Calculated properties

Task: estimate the MS2 result for NbNi$_{2}$Al$_{3}$ (No. 123).
Answer: density of states within about 0.2 eV of the Fermi level 0.394 states/eV per atom